Computed values

crystal	symmetry	case	theory	remark	result	experiment
GaAlN2	P3m1	-	TM	-	atomic volume 11 A^3/atom	-
SrPt2Ga3	P6/mmm	-	HSE06	-	density of states within about 0.2 eV of the Fermi energy 0.498 states/eV per atom; Hill shear modulus 38.54 GPa; Hill Young's modulus EH 102.9 GPa; elastic tensor component C11 133.8 GPa; elastic tensor component C12 64.68 GPa; elastic tensor component C13 92.68 GPa	-
rhombohedral BaTiO3	R3m	+1.6% biaxial strain in the (11-20) plane, other dimensions held	HSE06	-	calculated E_gap 4.1 eV	BaTiO3 (P4mm): band gap = 3.3 eV (n-type)
ZnMn3Te4	R3m	-	PBEsol	not the ground state	minimum optical phonon frequency ω_min at the Γ point (imaginary modes negative) 25.19 cm-1	-
BaAu2P4	Fddd	-	AM05	doubtful: the gap is so narrow that the bands may be crossed or inverted	calculated E_gap 0.1 eV	-
YAl3O6	R-3	-	PBEsol	-	directional harmonic mean hole mass ⟨1/mh*⟩⁻¹ 1.358 mₑ; Hill shear modulus 103.7 GPa; Hill Young's modulus EH 260.3 GPa; elastic tensor component C11 397.8 GPa; elastic tensor component C12 132.5 GPa; elastic tensor component C13 66.96 GPa	-
SrMgPdGe2	I-4m2	-	PET-OMat-S (machine-learned potential)	without LO-TO splitting	highest-frequency Γ mode without LO–TO splitting 267 cm-1	-
MgHgSi2As4	I-4	-	AM05	-	heat of formation -0.1 eV per atom	-
ZrSiC2	P6_3mc	-	PET-OMAD-S+D3(BJ) (machine-learned potential)	-	heat of formation 0.0 eV per atom	-
In3GaSb4	P-4m2	-	r2SCAN	-	atomic volume 34 A^3/atom	-
TiMo3S4Te4	P3m1	+0.5% uniaxial strain along [11-20]	rVV10	-	density of states within about 0.4 eV of the Fermi energy 0.400 states/eV per atom; elastic strain energy 0.151 meV atom⁻¹; tension-positive uniaxial stress 0.452 GPa	-
Pb2Ti3O8	C2/m	+1.5% biaxial strain in the (010) plane	SevenNet-l3i5 (machine-learned potential)	-	elastic strain energy 2.360 meV atom⁻¹; mean in-plane stress (negative in compression) 1.722 GPa	-
Hf4VS6Se4	P3m1	on the lattice of Hf4ZrS6Se4	r2SCAN+D3(BJ)	-	magnetic moment 0.1 Bohr magnetons per atom	-
GaAl2B2P5	R3m	-	PBEsol	-	calculated E_gap 0.6 eV	-
Cs2ZrBr5I	I4mm	-	r2SCAN	-	directional harmonic mean hole mass ⟨1/mh*⟩⁻¹ 0.977 mₑ	-
SrPb3Te4	Cmmm	-	PBEsol	-	minimum optical phonon frequency ω_min at the Γ point (imaginary modes negative) 24.75 cm-1	-